{"formula": "hexagonal La₃Mg₃Ni₂Zn(202̄1) slab", "sg": "P6̄2m", "case": "spin-paired calculation", "xc": "GGA-PBEsol", "surface energy [J/m2]": 0.98}
{"formula": "triclinic Ca₁₇CuMo₅ReO₃₆(102̄) slab", "sg": "P1", "xc": "r²SCAN", "remark": "may be polar", "surface energy [J/m2]": 0.93}
{"formula": "triclinic Hf₂Ta₄Rh₅Ir₂Sb₇(310) slab", "sg": "P1", "xc": "r²SCAN", "remark": "may be polar", "surface energy [J/m2]": 1.79}
{"formula": "orthorhombic AcVO₄(001) slab", "sg": "Pnma", "xc": "r2SCAN+rVV10", "remark": "perhaps lowered by a distortion", "surface energy [J/m2]": 0.91}
{"formula": "monoclinic EuZn₇V₁₆O₄₈(010) slab", "sg": "C2/m", "xc": "r²SCAN", "surface energy [J/m2]": 0.89}
{"formula": "L21 Fe₂VAl(111) slab", "case": "spin-paired calculation", "xc": "r²SCAN", "remark": "may be polar", "surface energy [J/m2]": 3.91}
{"formula": "cubic W₆Fe₆C(111) slab", "sg": "Fd3̄m", "xc": "r²SCAN", "surface energy [J/m2]": 3.19}
{"formula": "tetragonal Ti₂NbRh₂Au₂(001) slab", "sg": "I4/mmm", "xc": "r²SCAN", "surface energy [J/m2]": 0.86}
{"formula": "orthorhombic Gd₂FeSbO₇(101) slab", "sg": "Imma", "xc": "r2SCAN+U", "surface energy [J/m2]": 1.44}
{"formula": "cubic Sc₂Co₂₁B₆(111) slab", "sg": "Fm3̄m", "xc": "r²SCAN", "surface energy [J/m2]": 2.34}
{"formula": "hexagonal Zr₅AgGa₃(101̄1) slab", "sg": "P6₃/mcm", "xc": "r²SCAN", "surface energy [J/m2]": 1.69}
{"formula": "rhombohedral CdGa₂O₄(101̄1) slab", "sg": "R3̄m", "xc": "r²SCAN", "surface energy [J/m2]": 0.61}
{"formula": "trigonal Ba₄RhPd₃(101̄0) slab", "sg": "P3̄m1", "xc": "r²SCAN", "surface energy [J/m2]": 0.56}
{"formula": "Ta4AlC3", "sg": "P63/mmc", "case": "(10-12) surface", "xc": "r²SCAN", "surface energy [J/m2]": 2.44}
{"formula": "Mg6Sn10IrSbO30", "sg": "Cm", "case": "(010) surface", "xc": "r²SCAN", "surface energy [J/m2]": 1.00}
{"formula": "orthorhombic PbS(111) slab", "sg": "Pnma", "xc": "r2SCAN+rVV10", "remark": "perhaps lowered by a distortion", "surface energy [J/m2]": 0.35}
{"formula": "monoclinic ordered W₀.₅Mo₀.₅O₃(010) slab", "sg": "P2₁/c", "xc": "r2SCAN+U", "remark": "perhaps lowered by a distortion", "surface energy [J/m2]": 0.55}
{"formula": "orthorhombic NbV₃C₂(101) slab", "sg": "Imma", "xc": "r²SCAN", "surface energy [J/m2]": 2.82}
{"formula": "orthorhombic Na₃CrO₄(010) slab", "sg": "Pmn2₁", "xc": "r²SCAN", "surface energy [J/m2]": 0.41}
{"formula": "tetragonal PrCuAl₃(112) slab", "sg": "I4mm", "xc": "r²SCAN", "surface energy [J/m2]": 1.33}
{"formula": "triclinic Ni₃Pd₂Au(001) slab", "sg": "P1̄", "xc": "r²SCAN", "surface energy [J/m2]": 1.22}
{"formula": "Sc2Fe3Co", "sg": "R-3m", "case": "(10-17) surface", "xc": "r²SCAN", "surface energy [J/m2]": 2.27}
{"formula": "tetragonal Ti₆MnCu₄Cd₂(001) slab", "sg": "I4/mmm", "case": "spin-paired calculation", "xc": "r²SCAN", "surface energy [J/m2]": 0.84}
{"formula": "CaCu5-type YCo₅(112̄1) slab", "xc": "r²SCAN", "surface energy [J/m2]": 2.03}